First-principles data

HSE06 predicts that ScAl<sub>4</sub>AgSe<sub>8</sub> (space group R3m, rhombohedral) has a crystal density of 4.694 g/cm^3, an avg. NN distance r<sub>NN</sub> of 2.491 angstrom, a unit-cell parameter a of 7.608 angstrom, a unit-cell parameter c of 18.90 angstrom, a mean separation ⟨d⟩ between scandium and its 4 closest neighbors of 2.653 angstrom and a mean separation ⟨d⟩ between aluminum and its 4 closest neighbors of 2.519 angstrom. r²SCAN predicts that BaYZn<sub>4</sub> (space group Immm, orthorhombic) has a crystal density of 5.681 g/cm^3, an avg. NN distance r<sub>NN</sub> of 2.759 angstrom, a unit-cell parameter a of 4.073 angstrom, a lattice constant b of 8.199 angstrom, a unit-cell parameter c of 8.540 angstrom and a mean Ba-site bond distance (CN = 12) of 3.412 angstrom. GGA-PBEsol predicts that Sc<sub>2</sub>GeSe<sub>4</sub> (space group C2/m, monoclinic) has a crystal density of 4.803 g/cm^3, an avg. NN distance r<sub>NN</sub> of 2.662 angstrom, a unit-cell parameter a of 14.41 angstrom, a lattice constant b of 3.836 angstrom, a unit-cell parameter c of 6.645 angstrom and a β (conventional cell) of 115.8 degrees. r²SCAN gives MoPt (space group P21/m) a crystal density of 15.74 g/cm^3, an avg. NN distance r<sub>NN</sub> of 2.714 angstrom, a unit-cell parameter a of 2.714 angstrom, a lattice constant b of 3.981 angstrom, a unit-cell parameter c of 5.684 angstrom and a β (conventional cell) of 90.00 degrees. Experimentally, MoPt (phase not stated) has a density of 15.7 g/cm³ (approximate). r²SCAN predicts that Zr<sub>2</sub>Co<sub>2</sub>NiIr (space group C2/m, monoclinic) has a crystal density of 10.65 g/cm^3, an avg. NN distance r<sub>NN</sub> of 2.593 angstrom, a unit-cell parameter a of 8.426 angstrom, a lattice constant b of 4.917 angstrom, a unit-cell parameter c of 5.001 angstrom and a β (conventional cell) of 124.0 degrees. HSE06 predicts that CaBeZn<sub>2</sub>O<sub>4</sub> (space group I-42m, tetragonal) has a crystal density of 4.613 g/cm^3, an avg. NN distance r<sub>NN</sub> of 1.818 angstrom, a unit-cell parameter a of 4.884 angstrom, a unit-cell parameter c of 7.359 angstrom and a mean Ca-site bond distance (CN = 4) of 2.271 angstrom. r²SCAN gives BaAlAgGe<sub>2</sub> (space group I-4m2, tetragonal) a crystal density of 6.114 g/cm^3, an avg. NN distance r<sub>NN</sub> of 2.817 angstrom, a unit-cell parameter a of 4.559 angstrom, a unit-cell parameter c of 10.91 angstrom and a mean Al-site bond distance (CN = 4) of 2.685 angstrom. r²SCAN predicts that ordered AlSb<sub>0.25</sub>As<sub>0.75</sub> (space group Pm-3m, cubic) has a crystal density of 4.803 g/cm^3, an avg. NN distance r<sub>NN</sub> of 2.698 angstrom, a unit-cell parameter a of 5.396 angstrom, a mean separation ⟨d⟩ between arsenic and its 6 closest neighbors of 2.698 angstrom and a mean separation ⟨d⟩ between antimony and its 6 closest neighbors of 2.698 angstrom.